PET-OMAD-S (machine-learned potential) run on Au2BrI (Amm2), selenium at the bromine position, on 1 of 8 sublattice sites (remark: doubtful: it includes the strain energy of another functional's geometry) finished: substitutional energy = 0.83 eV
GGA-PBEsol run on Hf5VC2N4 (Cm), tantalum at the hafnium position (site 3 of 5), on 1 of 15 sublattice sites (remark: doubtful) finished: substitutional energy = 1.60 eV
MACE-MPA-0 (machine-learned potential) run on Zr3GeO8 (Cmmm), In substituting for Zr (site 1 of 2), 1 in 12 finished: substitutional energy = 6.27 eV
rev-vdW-DF2 run on WCrAl10 (P312), Ge substituting for Al (site 2 of 5), 1 in 30 (remark: doubtful: it includes the strain energy of another functional's geometry) finished: substitutional energy = 0.74 eV
GGA-PBEsol run on CoNi3Si8 (Pmmm), zinc at the nickel position (site 2 of 2), on 1 of 6 sublattice sites finished: substitutional energy = 3.27 eV
PET-MAD-S 1.6 (machine-learned potential) run on SnSi2Ge3 (P3m1), P substituting for Ge (next to 1 Ge and 3 Sn), 1 in 12 finished: substitutional energy = -0.16 eV
GGA-PBE run on Ge3Si3N8 (P-6), O substituting for N (next to 3 Si), 1 in 16 (remark: doubtful) finished: substitutional energy = 0.25 eV
GGA-PBEsol run on LiPd4AgAl2 (R-3m), Ni substituting for Ag, 1 in 4 finished: substitutional energy = -0.14 eV
PBE+D3(BJ) run on TaNbW2S8 (P1), scandium at the tungsten position (site 2 of 2), on 1 of 4 sublattice sites finished: substitutional energy = -0.56 eV
LDA run on GeSiO4 (Cmmm), antimony at the germanium position, on 1 of 4 sublattice sites (remark: doubtful: it includes the strain energy of another functional's geometry) finished: substitutional energy = 3.67 eV
r²SCAN run on SnGe4Si (P3m1), antimony at the tin position, on 1 of 4 sublattice sites (remark: doubtful) finished: substitutional energy = 0.57 eV
SevenNet-l3i5 (machine-learned potential) run on PbCdSSe (P3m1), Ag substituting for Cd, 1 in 9 (remark: doubtful: it includes the strain energy of another functional's geometry) finished: substitutional energy = 0.97 eV
GGA-PBEsol run on InGa3Al2N6 (P3m1), Hg substituting for Al (site 1 of 2), 1 in 6 finished: substitutional energy = 6.08 eV
r²SCAN+rVV10 run on LiCl (Immm), sulfur at the chlorine position, +1.5% (110) epitaxial strain, dopant fraction 1/27 finished: substitutional energy = 3.39 eV
LDA run on GeSb2Te4 (R3m), arsenic at the tellurium position (next to 3 Sb), on 1 of 16 sublattice sites finished: substitutional energy = 0.27 eV
PBE+D3(BJ) run on β-InSe, phosphorus at the selenium position, on 1 of 16 sublattice sites (remark: doubtful) finished: substitutional energy = 1.63 eV